ScBi3As4O16 (P2, no. 3) by PBEsol (remark: doubtful: two programs disagree under PBEsol) -> mean electron effective mass 1.26 m_e
YAgO2 (P2/m, no. 10) by PBEsol -> mean electron effective mass 0.38 m_e
Be2Zn4Se2TeS3 (Cm, no. 8) by PBEsol -> mean electron effective mass 0.18 m_e
OsRuP4 (P2/m, no. 10) by r2SCAN -> mean electron effective mass 0.77 m_e
HgGaAlSeTe3 (P1) by LAK (remark: doubtful) -> mean electron effective mass 0.17 m_e
Sr2HgF6 (Immm) by r2SCAN -> mean electron effective mass 0.72 m_e
Li4Ta3NbO12 (Im-3m, no. 229) by PBEsol (remark: doubtful) -> mean electron effective mass 0.40 m_e
Ga3BP4 (Pmm2, no. 25) by r2SCAN (remark: doubtful) -> mean electron effective mass 0.39 m_e
Ba4HfSnO8 (Cmmm, no. 65) by PBEsol -> mean electron effective mass 0.51 m_e
BeHg2Te3 (Cmc21, no. 36) by PBEsol -> mean electron effective mass 0.05 m_e
SrAcAlO4 (I4mm, no. 107) by AM05 -> mean electron effective mass 0.54 m_e
Na2H2Cl3F (Pm, no. 6) by PBEsol -> mean electron effective mass 0.46 m_e